DFT results

V2WGe2Si4 [C222] by r2SCAN+SOC → calculated band gap 0.00 eV
CaSn2Se3 [P-3m1] by DFT (LDA) (remark: doubtful: the gap is so narrow that the bands may be inverted) → hole mass (harmonic mean over directions) 0.151 m_e
BaCaAg2As2 [P-3m1], +2% biaxial strain in the (11-20) plane by revPBE0+SOC → calculated smallest direct gap 0.881 eV, energy relative to the unstrained cell 5.915 meV/atom, mean in-plane stress, positive in tension 1.909 GPa
BaNi3 [R-3m], -2% uniaxial strain along [0001] by DFT (r2SCAN) → volume 18.9 Å³/atom